Simulation summary

initially bare TiN(100), then modified (N replaced by 2 O: 1.4 per nm²), recoil ejection of O from the surface, primary knock-on atom O in the topmost position, 1 O–Ti bond to the slab, directed along the normal toward vacuum, 0.71 nm² cell, 0 K by r²SCAN molecular dynamics (remark: not checked against measurements; from the kinematics of one elastic head-on hit from behind, so not a sputtering threshold) → minimum He ion energy to give the threshold recoil 12.8 eV, minimum Ne ion energy to give the threshold recoil 8.29 eV, minimum Ar ion energy to give the threshold recoil 10.0 eV, minimum Kr ion energy to give the threshold recoil 15.2 eV, minimum Xe ion energy to give the threshold recoil 21.1 eV, minimum electron energy to give the threshold recoil 56.5 keV
Si(100)(2×1) with Cl–Si–Si–Cl dimers after replacement of Cl by F to a coverage of 1.7 × 10¹⁴ atoms/cm², recoil ejection of F from the surface, F bonded to 1 surface Si atom and 0.44 Å lower than the highest atom, initial velocity along the outward normal, 1.18 nm² supercell, T = 0 K by r²SCAN molecular dynamics (remark: this method missed its lab check on differences between elements' cohesive energies; from the kinematics of one elastic head-on hit from behind, so not a sputtering threshold) → minimum He ion energy to give the threshold recoil 11.7 eV, minimum Ne ion energy to give the threshold recoil 6.74 eV, minimum Ar ion energy to give the threshold recoil 7.71 eV, minimum Kr ion energy to give the threshold recoil 11.2 eV, minimum Xe ion energy to give the threshold recoil 15.3 eV, minimum electron energy to give the threshold recoil 55.3 keV